Computed values

* Ag1 In1 O8 Te2 [C2/m], +3% (001) biaxial strain, out-of-plane dimension fixed: DFT-HSE06 calculated band gap 2.04 eV
* Ba2GaAl7 [P-4m2]: DFT-HSE06 calculated band gap 0.00 eV
* Mg2Cd2STe3 [Cm], at 0.5 GPa: DFT-r2SCAN calculated band gap 1.77 eV
* Au1 Pt1 Ti1 [P4/nmm]: HSE12s calculated band gap 0.00 eV
* Au4CuSi [Cmmm], on the lattice of Au4CuGa: DFT-HSE06 calculated band gap 0.00 eV
* Ca1 Ga1 N1 [P4$_{2}$/mmc]: DFT-HSE06 calculated band gap 0.00 eV
* ordered K$_{0.5}$Li$_{1.5}$O [Pn-3m]: GW (G₀W₀@r2SCAN) calculated band gap 4.27 eV
* Ba1 Cd1 O2 [P3$_{1}$21], using the BaZnO$_{2}$ cell parameters: PBEsol+D3(BJ) calculated band gap 2.04 eV
* N3 Ta1 V1 Zr1 [P3], using the TaNbVN$_{3}$ cell parameters: HISS+SOC calculated band gap 0.00 eV
* Bi1 Sb1 Se1 Te2 [P2/m], uniaxial strain ε = -1.5% along [010]: HSE12 calculated band gap 0.67 eV
* Ta4Ge3Sn [R3m]: DFT-PBEsol calculated band gap 0.00 eV
* Os1 Se1 Te1 [Pmn2$_{1}$]: TASK calculated band gap 0.94 eV
* Na1 Sb1 Se3 [C2/m], using the NaPSe$_{3}$ cell parameters: AM05 calculated band gap 0.74 eV
* LaCrSi2 [Cmcm]: PBEsol+DMFT (remark: not the ground state) calculated band gap 0.00 eV
* Au3 Nb2 [Immm]: HSEsol calculated band gap 0.00 eV
* C3 Si2 Ti1 [P3m1], external pressure of 10 GPa: DFT (LDA) calculated band gap 1.18 eV
* Ag3 As1 Se4 [P-43m], -1.6% isotropic strain within the (111) plane: DFT-HSE06 (remark: doubtful) calculated band gap 0.38 eV
* B1 In3 P4 [P-4m2]: optB86b-vdW calculated band gap 0.27 eV
* ordered In$_{0.2}$Ga$_{0.4}$Al$_{0.4}$P [Cm]: r2SCAN0 calculated band gap 3.02 eV
* Ge2SeTe [R3m], -1.5% uniaxial strain along [1-100]: LAK (remark: doubtful: the gap is so narrow that the bands may be crossed or inverted) calculated band gap 0.13 eV
* Al4SnAs2Se [I-42m]: r2SCAN0 calculated band gap 2.26 eV
* ZrTaW2Ge2 [P4mm], on the lattice of ZrTaV2Ge2: DFT-HSE06 calculated band gap 0.00 eV
* GaAl5Sb6 [P-4m2]: DFT-HSE06 calculated band gap 1.57 eV
* Cs1 H1 I1 Rb3 Te1 [Imm2]: DFT-HSE06 calculated band gap 2.85 eV